Computed values

r²SCAN gives AuPd₄Mo (Pmmm, No. 47) an absorption cross section per particle volume (C_abs/V) for a small sphere immersed in water, 400 to 700 nm of 9.1 μm²/μm³ and an absorption cross section per particle volume (C_abs/V) for a small sphere immersed in water, 700 to 1350 nm of 3.0 μm²/μm³.
r²SCAN predicts that Ti₆CuN₄ (Cmcm, No. 63) has an absorption cross section per particle volume (C_abs/V) for a small sphere immersed in water, 400 to 700 nm of 18 μm²/μm³ and an absorption cross section per particle volume (C_abs/V) for a small sphere immersed in water, 700 to 1350 nm of 5.3 μm²/μm³.
r²SCAN predicts that Ba2AgTl3 (Cm) has an absorption cross section per particle volume (C_abs/V) for a small sphere immersed in water, 400 to 700 nm of 17 μm²/μm³ and an absorption cross section per particle volume (C_abs/V) for a small sphere immersed in water, 700 to 1350 nm of 4.6 μm²/μm³.
r²SCAN gives W₁₄VTi (Cmmm, No. 65) an absorption cross section per particle volume (C_abs/V) for a small sphere immersed in water, 400 to 700 nm of 11 μm²/μm³ and an absorption cross section per particle volume (C_abs/V) for a small sphere immersed in water, 700 to 1350 nm of 4.2 μm²/μm³.
r²SCAN predicts that In₂Zr₅Sc (Pbam, No. 55) has an absorption cross section per particle volume (C_abs/V) for a small sphere immersed in water, 400 to 700 nm of 17 μm²/μm³ and an absorption cross section per particle volume (C_abs/V) for a small sphere immersed in water, 700 to 1350 nm of 4.4 μm²/μm³.
r²SCAN predicts that Ga₂ZnRh₃ (P3̄m1, No. 164) has an absorption cross section per particle volume (C_abs/V) for a small sphere immersed in water, 400 to 700 nm of 15 μm²/μm³ and an absorption cross section per particle volume (C_abs/V) for a small sphere immersed in water, 700 to 1350 nm of 6.8 μm²/μm³.
r²SCAN gives IrMg₈ (I4/mmm, No. 139) an absorption cross section per particle volume (C_abs/V) for a small sphere immersed in water, 400 to 700 nm of 12 μm²/μm³ and an absorption cross section per particle volume (C_abs/V) for a small sphere immersed in water, 700 to 1350 nm of 3.5 μm²/μm³.
r²SCAN gives ZnNb₃C₂ (P6₃/mmc, No. 194) an absorption cross section per particle volume (C_abs/V) for a small sphere immersed in water, 400 to 700 nm of 12 μm²/μm³ and an absorption cross section per particle volume (C_abs/V) for a small sphere immersed in water, 700 to 1350 nm of 3.4 μm²/μm³.
r²SCAN predicts that Ru₅WZr₂B₂ (P4/mbm, No. 127) has an absorption cross section per particle volume (C_abs/V) for a small sphere immersed in water, 400 to 700 nm of 6.9 μm²/μm³ and an absorption cross section per particle volume (C_abs/V) for a small sphere immersed in water, 700 to 1350 nm of 1.6 μm²/μm³.
r²SCAN predicts that A15 GaV₃ has an absorption cross section per particle volume (C_abs/V) for a small sphere immersed in water, 400 to 700 nm of 11 μm²/μm³ and an absorption cross section per particle volume (C_abs/V) for a small sphere immersed in water, 700 to 1350 nm of 4.2 μm²/μm³.
r²SCAN predicts that Zn₂Ag₅Sr₅ (C2/m, No. 12) has an absorption cross section per particle volume (C_abs/V) for a small sphere immersed in water, 400 to 700 nm of 36 μm²/μm³ and an absorption cross section per particle volume (C_abs/V) for a small sphere immersed in water, 700 to 1350 nm of 5.9 μm²/μm³.
r²SCAN gives NiHfGe₂ (P4/nmm, No. 129) an absorption cross section per particle volume (C_abs/V) for a small sphere immersed in water, 400 to 700 nm of 16 μm²/μm³ and an absorption cross section per particle volume (C_abs/V) for a small sphere immersed in water, 700 to 1350 nm of 4.3 μm²/μm³.
r²SCAN predicts that BiAuNb (I4/mmm, No. 139) has an absorption cross section per particle volume (C_abs/V) for a small sphere immersed in water, 400 to 700 nm of 10 μm²/μm³ and an absorption cross section per particle volume (C_abs/V) for a small sphere immersed in water, 700 to 1350 nm of 5.6 μm²/μm³.
r²SCAN gives In₆Pd₄Sr (I4̄2m, No. 121) an absorption cross section per particle volume (C_abs/V) for a small sphere immersed in water, 400 to 700 nm of 16 μm²/μm³ and an absorption cross section per particle volume (C_abs/V) for a small sphere immersed in water, 700 to 1350 nm of 5.2 μm²/μm³.
r²SCAN predicts that AlIrRh₂ (I4/mmm, No. 139) has an absorption cross section per particle volume (C_abs/V) for a small sphere immersed in water, 400 to 700 nm of 9.3 μm²/μm³ and an absorption cross section per particle volume (C_abs/V) for a small sphere immersed in water, 700 to 1350 nm of 2.9 μm²/μm³.
r²SCAN predicts that Au3In2 (P-3m1) has an absorption cross section per particle volume (C_abs/V) for a small sphere immersed in water, 400 to 700 nm of 13 μm²/μm³ and an absorption cross section per particle volume (C_abs/V) for a small sphere immersed in water, 700 to 1350 nm of 3.0 μm²/μm³.
r²SCAN predicts that Ga₅Pd₃Ca₂ (Ibam, No. 72) has an absorption cross section per particle volume (C_abs/V) for a small sphere immersed in water, 400 to 700 nm of 26 μm²/μm³ and an absorption cross section per particle volume (C_abs/V) for a small sphere immersed in water, 700 to 1350 nm of 4.4 μm²/μm³.
r²SCAN gives Au₄YLa₃ (P4/mmm, No. 123) an absorption cross section per particle volume (C_abs/V) for a small sphere immersed in water, 400 to 700 nm of 33 μm²/μm³ and an absorption cross section per particle volume (C_abs/V) for a small sphere immersed in water, 700 to 1350 nm of 6.8 μm²/μm³.
r²SCAN predicts that RhCeSi₃ (I4mm, No. 107) has an absorption cross section per particle volume (C_abs/V) for a small sphere immersed in water, 400 to 700 nm of 13 μm²/μm³ and an absorption cross section per particle volume (C_abs/V) for a small sphere immersed in water, 700 to 1350 nm of 4.1 μm²/μm³.
r²SCAN+rVV10 gives Pd3VTe4 (R3m) an absorption cross section per particle volume (C_abs/V) for a small sphere immersed in water, 400 to 700 nm of 18 μm²/μm³ and an absorption cross section per particle volume (C_abs/V) for a small sphere immersed in water, 700 to 1350 nm of 7.6 μm²/μm³.
r²SCAN predicts that RuSc₆Ge₂ (P6̄2m, No. 189) has an absorption cross section per particle volume (C_abs/V) for a small sphere immersed in water, 400 to 700 nm of 14 μm²/μm³ and an absorption cross section per particle volume (C_abs/V) for a small sphere immersed in water, 700 to 1350 nm of 6.3 μm²/μm³.
r²SCAN gives NbSc (P2₁/m, No. 11) an absorption cross section per particle volume (C_abs/V) for a small sphere immersed in water, 400 to 700 nm of 11 μm²/μm³ and an absorption cross section per particle volume (C_abs/V) for a small sphere immersed in water, 700 to 1350 nm of 3.3 μm²/μm³.
r²SCAN predicts that Ir₂FeCr (Pmmm, No. 47) has an absorption cross section per particle volume (C_abs/V) for a small sphere immersed in water, 400 to 700 nm of 7.9 μm²/μm³ and an absorption cross section per particle volume (C_abs/V) for a small sphere immersed in water, 700 to 1350 nm of 2.6 μm²/μm³.
r²SCAN gives Ca2Ir2In3Ge (Cm) an absorption cross section per particle volume (C_abs/V) for a small sphere immersed in water, 400 to 700 nm of 20 μm²/μm³ and an absorption cross section per particle volume (C_abs/V) for a small sphere immersed in water, 700 to 1350 nm of 5.9 μm²/μm³.